Simulation summary

tungsten-doped SnO2 (space group P42/mnm) with 4.17% of the tin substituted (1.1×10²¹ dopant atoms/cm³), neutral dopants on a regular lattice, r2SCAN cell of the dopant-free crystal, SOC off by TASK on r2SCAN geometries (remark: not checked against measurements; dopant states pin the Fermi level, so the carrier count is an estimate) → mean energy of the lowest majority-spin W d level in the conduction band (above the valence band edge) 3.48 eV, bottom of the lowest majority-spin W d level in the conduction band (above the valence band edge) 3.43 eV, top of the lowest majority-spin W d level in the conduction band (above the valence band edge) 3.53 eV, electron occupancy of the lowest spin-up (majority) W d level in the conduction band 49 %, share on W of the lowest majority-spin W d level in the conduction band 66 %
W-substituted SnO2 (P42/mnm, 3.12% of the Sn sublattice, dopant concentration 8.6×10²⁰ cm⁻³), neutral dopants on a regular lattice, r2SCAN cell of the dopant-free crystal, SOC off by TASK on r2SCAN geometries (remark: not checked against measurements; dopant states pin the Fermi level, so the carrier count is an estimate) → mean energy of the lowest majority-spin W d level in the conduction band (above the valence band edge) 3.49 eV, bottom of the lowest majority-spin W d level in the conduction band (above the valence band edge) 3.47 eV, top of the lowest majority-spin W d level in the conduction band (above the valence band edge) 3.51 eV, electron occupancy of the lowest spin-up (majority) W d level in the conduction band 16 %, share on W of the lowest majority-spin W d level in the conduction band 69 %
R3m-structured InGaZnO4 with 7.7×10²⁰ W atoms per cubic centimeter in place of 6.25% of its In atoms, crystal with Ga and Zn in separate layers, periodic array of neutral dopants, at the undoped r2SCAN lattice, site symmetry 3m, no spin-orbit coupling by DFT-r2SCAN (remark: not checked against measurements; dopant states pin the Fermi level, so the carrier count is an estimate) → mean energy of the lowest majority-spin W d level in the conduction band (above the valence band edge) 2.12 eV, bottom of the lowest majority-spin W d level in the conduction band (above the valence band edge) 2.09 eV, top of the lowest majority-spin W d level in the conduction band (above the valence band edge) 2.17 eV, electron occupancy of the lowest spin-up (majority) W d level in the conduction band 100 %, share on W of the lowest majority-spin W d level in the conduction band 72 %
tungsten-doped R3m InGaZnO4 with a dopant concentration of 3.1×10²¹ cm⁻³ (25% of the zinc sites), crystal with separate Ga and Zn layers, neutral dopants in a periodic supercell, undoped r2SCAN lattice parameters, C_s site symmetry, without SOC by TASK on r2SCAN geometries (remark: not checked against measurements; another form is close in energy, and other methods may prefer it; its carriers are neither clearly free nor bound; the valence band edge is ill-defined) → mean energy of the lowest majority-spin W d level in the conduction band (above the valence band edge) 2.68 eV, bottom of the lowest majority-spin W d level in the conduction band (above the valence band edge) 2.09 eV, top of the lowest majority-spin W d level in the conduction band (above the valence band edge) 3.42 eV, electron occupancy of the lowest spin-up (majority) W d level in the conduction band 100 %, share on W of the lowest majority-spin W d level in the conduction band 69 %